Ga3NO3 in #166, neutral missing Ga atom (v(Ga)) (next to 6 O), 28-atom host supercell / RPBE (remark: doubtful) / net spin magnetic moment per cell: 0.250 Bohr magnetons / maximum spin magnetic moment on a single atom: 0.094 Bohr magnetons
silicon dioxide in #46, O-site N (N(O)) (site 3 of 3), 12.5% N-doped / PBEsol / net spin magnetic moment per cell: 1 Bohr magnetons / maximum spin magnetic moment on a single atom: 0.501 Bohr magnetons
B6P5N in #8, neutral missing P atom (v(P)) (site 3 of 3), 36-atom host supercell / LDA (remark: doubtful: the moment doesn't fit the electron count, so bands are partly filled on this k-mesh) / net spin magnetic moment per cell: 0.607 Bohr magnetons / maximum spin magnetic moment on a single atom: 0.092 Bohr magnetons
boron nitride in #187, B-site Ge (Ge(B)) (site 2 of 2), on 1 of 18 sublattice sites / rev-vdW-DF2 / net spin magnetic moment per cell: 1.001 Bohr magnetons / maximum spin magnetic moment on a single atom: 0.307 Bohr magnetons
BaSr2Ti3O9 in P4/mmm, neutral Ti vacancy (site 1 of 2), 30-atom cell / PBEsol (remark: doubtful: the moment doesn't fit the electron count, so bands are partly filled on this k-mesh) / net spin magnetic moment per cell: 3.744 Bohr magnetons / maximum spin magnetic moment on a single atom: 0.474 Bohr magnetons
SnC in P63mc, neutral C vacancy (site 2 of 3), 36-atom cell / PBE+D3(BJ) / net spin magnetic moment per cell: 0.000 Bohr magnetons / maximum spin magnetic moment on a single atom: 0.000 Bohr magnetons
cubic gallium(III) arsenide, neutral missing Ga atom (v(Ga)), 32-atom host supercell / LDA (remark: doubtful: the moment doesn't fit the electron count, so bands are partly filled on this k-mesh) / net spin magnetic moment per cell: 1.244 Bohr magnetons / maximum spin magnetic moment on a single atom: 0.076 Bohr magnetons
ordered Cd0.75Zn0.25S in #215, neutral missing Zn atom (v(Zn)), 32-atom host supercell / PBE+D3(BJ) (remark: doubtful: the moment doesn't fit the electron count, so bands are partly filled on this k-mesh) / net spin magnetic moment per cell: 0.505 Bohr magnetons / maximum spin magnetic moment on a single atom: 0.075 Bohr magnetons